Calculated properties

Q: What does DFT (PBE) give for the (11-20) surface of α-Mg3Bi2 (P-3m1) (7.0 Å film) (remark: doubtful: the gap is so narrow that the bands may be crossed or inverted)?
A: The calculated electronic band gap is 0.04 eV.
Measurements on Mg3Bi2 (amorphous) find a band gap of 0.15 eV (film).

Task: estimate the HSE06@PBE result for the (11-20) rhombohedral LiNbS3 surface (R3c, no. 161) (d_slab = 6.3 Å).
Answer: calculated electronic band gap 2.20 eV

Task: estimate the HSE06@PBE result for the (001) m-HfO2 surface (d_slab = 5.3 Å).
Answer: calculated electronic band gap 6.03 eV
When bulk HfO2 (monoclinic, P21/c) is measured, the band gap is 5.7 eV.

Task: estimate the HSE06@PBE result for Ge3Si3N8 (Pm).
Answer: calculated electronic band gap 4.82 eV